First-principles data

Sn2Si3Ge5 (space group #160) | GGA-PBE | formation energy: 0.08 eV per atom